crystal, case, method, minimum interatomic distance between Hf of the adsorbed molecule and N of the substrate surface [Å], relative lengthening of the molecule's most elongated Hf-Cl bond upon adsorption [%]
Si(100)-(2×1) surface with one NH2 and one H per dimer and all NH2 groups aligned on one side of the row, "HfCl4 adsorbed, 1.18 nm² cell", r2SCAN+rVV10, 2.41, 5